Computed values

| crystal | case | theory | remark | dopant or impurity segregation energy, bulk Mo substitutional site as zero (negative if trapped) [eV] |
|---|---|---|---|---|
| Ta at the Σ17 (530)[001] STGB in bcc Mo | X_Mo substitutional at the GB, distance to GB plane 3.0 Å, one X atom per 0.87 nm² | DFT-r2SCAN | this method missed its lab check | 0.01 |